{"compound": "CuFeBr₂I₂", "space_group": "#5", "method": "DFT (r2SCAN)", "remark": "doubtful", "average electron effective mass [m0]": 5.36}
{"compound": "ScCu2Co", "space_group": "P4/mmm", "method": "SevenNet-l3i5 (machine-learned potential)", "lowest optical phonon frequency at Γ (imaginary shown as negative) [1/cm]": 123.9}
{"compound": "YCuC", "space_group": "#131", "method": "PET-OMat-S (machine-learned potential)", "C44 [GPa]": 40.48, "ν_H": 0.293, "polycrystalline longitudinal sound velocity [km s⁻¹]": 5.827, "isotropic aggregate V_S [km s⁻¹]": 3.154, "Debye temperature (elastic) [K]": 416.5}
{"compound": "Mo3GaC2", "space_group": "P63/mmc", "method": "DFT-PBEsol", "DOS near E_F (about ±0.4 eV) [states/eV per atom]": 0.658, "polycrystalline shear modulus in the Voigt-Reuss-Hill approximation [GPa]": 115.1, "modulus of elasticity (Hill average) [GPa]": 297.5, "C11 [GPa]": 390.4, "C12 [GPa]": 170.8, "C13 [GPa]": 166.7}